First-principles data

crystal  system  method  remark  result
SiH2OC(CH3)(CHC(CH3)(O))* → acac* + SiH2* on Rh(211)  acac: acetylacetonate  optB88-vdW//rev-vdW-DF2  not checked against measurements  reaction energy (each species adsorbed separately) 0.02 eV
reaction Al(EtCp)(CH3)2* → Al(CH3)2* + (EtCp)* on Al-terminated RuAl(100)  -  rev-vdW-DF2  this method puts whole depositions too far uphill  reaction energy (each species adsorbed separately) 0.19 eV
pristine W(110)  reaction MoO2Cl2 → MoOCl2* + O* at a full inhibitor layer of butanethiol (bound by BuSH → C4H9* + S* + ½ H2; 2.7 per nm²), in-plane cell area 1.48 nm²  r2SCAN+rVV10  not checked against measurements; the inhibitors move aside, over an unknown barrier  reaction energy (from the separated reactants to the adsorbed products) -3.28 eV
unpassivated a-HfO2 slab without adsorbates  reaction MoOCl4 → MoOCl3* + Cl*, in-plane cell area 1.19 nm²  r2SCAN+rVV10  not checked against measurements; one patch of a glass that a learned potential made; other bonds change too  reaction energy (from the separated reactants to the adsorbed products) -3.52 eV
reaction RuCp(CO)* → Ru(Cp)* + CO* on Ru(10-15)  -  r2SCAN+rVV10//rev-vdW-DF2  this method puts whole depositions too far uphill  reaction energy (each species adsorbed separately) -0.23 eV
methylated a-SiO2 slab modeling SiOCH, bearing 2.8 Si-CH3 groups and 1.4 OH groups per nm²  reaction OH* + CF3C2H4SH → C3H4F3S* + H2O, in-plane cell area 1.45 nm²  rev-vdW-DF2//r2SCAN+rVV10  not checked against measurements; one patch of a glass that a learned potential made; the slab may have a lower form  reaction energy (from the separated reactants to the adsorbed products) 0.08 eV; reaction energy (from the separated reactants to the separated products) 0.41 eV; reaction energy (from the separated reactants to the separated products, with the surface annealed) 0.28 eV; desorption energy of the gaseous product 0.33 eV
Mo(110) with a terrace F coverage of 3.6 nm⁻²  etch step *MoOF + *F → MoOF2(g) (the Mo is an adatom, and takes F from the terrace), 1.12 nm² slab cell  r2SCAN+rVV10  not checked against measurements; the open-shell product is less sure  reaction energy (to the separated products) 5.16 eV; desorption energy of the gaseous product 4.36 eV; desorption energy of the gaseous product (from its lowest adsorbed form found) 4.58 eV
reaction IrO(EtCp)* → IrO* + (EtCp)* on Ir(111)  -  optB88-vdW//rev-vdW-DF2  this method puts whole depositions too far uphill  reaction energy (each species adsorbed separately) -0.57 eV
SiH3CH3* → SiH2CH3* + H* on the Sc/Si-terminated ScSi(010) surface (lattice constants c < a < b)  -  RPBE//rev-vdW-DF2  not checked against measurements; the program warned about an electronic state  reaction energy (each species adsorbed separately) -0.30 eV
pristine Cu(111)  reaction [C4H9S]* + Ru(tmm)(CO)3 → [C4H9S]Ru(tmm)(CO)2* + CO (Ru(tmm)(CO)3 = tricarbonyl(trimethylenemethane)ruthenium) at a full inhibitor layer of butanethiol (bound by BuSH → C4H9S* + ½ H2; 6.1 per nm²), less one molecule per cell,, in-plane cell area 1.48 nm²  optB88-vdW//r2SCAN+rVV10  not checked against measurements  reaction energy (from the separated reactants to the adsorbed products) 1.35 eV; reaction energy (from the separated reactants to the separated products) 1.77 eV
pristine Co(0001)  reaction Ru(tmm)(CO)3 → Ru(tmm)(CO)2* + CO* (Ru(tmm)(CO)3 = tricarbonyl(trimethylenemethane)ruthenium), in-plane cell area 0.84 nm²  rev-vdW-DF2//r2SCAN+rVV10  not checked against measurements  reaction energy (from the separated reactants to the adsorbed products) -3.00 eV
the reaction CHNH2* → CHNH* + H* on Si/Ti-terminated C54-TiSi2(131) (axes a < b < c)  -  rev-vdW-DF2  not checked against measurements  reaction energy (each species adsorbed separately) -0.08 eV
amorphous Si3N4 with 4.3×10¹⁴ cm⁻² NH2 and 4.3×10¹⁴ cm⁻² NH  reaction N-H* + Ru(EtCp)2 → N-Ru(EtCp)* + EtCpH (Ru(EtCp)2 = bis(ethylcyclopentadienyl)ruthenium) at a full inhibitor layer of trichloro(propyl)silane (bound by Si(nPr)Cl3 + H* → SiC3H7Cl2* + HCl; 2.6 per nm²), in-plane cell area 1.16 nm²  ωB97M-V//r2SCAN+rVV10  not checked against measurements; its edge-sharing tetrahedra may be unusually reactive; one patch of a glass that a learned potential made; the slab has a lower form  reaction energy (from the separated reactants to the adsorbed products) 2.28 eV; reaction energy (from the separated reactants to the separated products) 2.31 eV
amorphous Al2O3 with 7.2 OH per nm²  reaction [C4H10O3P]* + Mo(cht)(CO)3 → [C4H10O3P]Mo(cht)(CO)2* + CO (Mo(cht)(CO)3 = tricarbonyl(cycloheptatriene)molybdenum) at a full inhibitor layer of butylphosphonic acid (bound by BuPO3H2 + OH* → PC4H10O3* + H2O; 5.4 per nm²), less one molecule per cell,, 1.11 nm² cell  optB88-vdW//r2SCAN+rVV10  not checked against measurements; one patch of a glass that a learned potential made; the reference layer relaxed to a lower form; the separated products may be too high; the slab has a lower form  reaction energy (from the separated reactants to the separated products) 1.70 eV
reaction Ta((CH3)3CN)(N(CH3)2)2(NH2)* → Ta((CH3)3CN)(HN(CH3)2)(N(CH3)2)(NH)* on N-terminated ε-TaN(10-11)  -  r2SCAN+rVV10//rev-vdW-DF2  this method puts whole depositions too far uphill  reaction energy (each species adsorbed separately) -0.29 eV
*CH3C(N)NH → *CH3C(N)N + *H on the Al/Co-terminated CoAl(110) facet  -  r2SCAN+rVV10//rev-vdW-DF2  not checked against measurements; the slab's lower magnetic state isn't used  reaction energy (each species adsorbed separately) -0.29 eV
CH3NH* → CH3N* + H* step on the Ni-terminated δ-Ni2Si(100) slab (axes b < a < c)  -  optB88-vdW//rev-vdW-DF2  not checked against measurements  reaction energy (each species adsorbed separately) 0.52 eV
amorphous Ta2O5 with 4.7 OH/nm²  reaction O-H* + Hf(NMe2)4 → O-Hf(NMe2)3* + HNMe2 (Hf(NMe2)4 = tetrakis(dimethylamido)hafnium) at a full inhibitor layer of trimethoxy(propyl)silane (bound by Si(nPr)(OMe)3 + H* → SiC5H13O2* + CH4O; 1.6 per nm²), less one molecule per cell,, in-plane cell area 1.27 nm²  ωB97M-V//r2SCAN+rVV10  not checked against measurements; one patch of a glass that a learned potential made; the slab has a lower form  reaction energy (from the separated reactants to the adsorbed products) -2.92 eV; reaction energy (from the separated reactants to the separated products) -1.84 eV
Si(001)-(2×1) with all other surface sites capped by H  reaction GeH3* → GeH* + H2(g) (elimination from an adsorbed fragment; the group's H leaves with one of its own H atoms) at the two atoms of one dimer (Si-GeH3 and Si-H), in-plane supercell area 2.36 nm²  r2SCAN+rVV10  not checked against measurements; the surface rearranged as it relaxed  reaction energy (to the separated products) 1.48 eV; reaction energy (to the adsorbed products, before desorption) 1.41 eV; desorption energy of the gaseous product 0.07 eV
clean TiN (100) facet  reaction benzaldehyde → C7H5O* + H* (by C-H scission, on the surface's metal atoms), in-plane cell area 1.16 nm²  rev-vdW-DF2//r2SCAN+rVV10  not checked against measurements; the product is barely a minimum  reaction energy (from the separated reactants to the adsorbed products) 0.00 eV